DFT results

Within HSE06, RbLaPuBr$_6$ (No. 163) is found to have a computed band gap of 1.59 eV.
TbCuS2 (P21/c) was studied in HSE06 (remark: 4f levels left out), where its computed band gap equals 2.18 eV.
Within HSE06, AuInTe4 (C2/m) is found to have a computed band gap of 0.00 eV.
Within HSE06, Ba$_2$PaAs$_3$ (No. 12) is found to have a computed band gap of 1.17 eV.